DFT results

| Crystal | Functional | Mo-H distance in the transition state (breaking bond) [Å] | Magnitude of the transition state's imaginary frequency (rigid slab) [cm-1] | Net Bader charge on the adsorbate in the transition state [e] | Zero-point correction to the forward barrier [eV] |
|---|---|---|---|---|---|
| the reaction MoHI3* → MoI3* + H* on Mo(110) | rev-vdW-DF2 | 2.65 | 650 | -1.38 | -0.05 |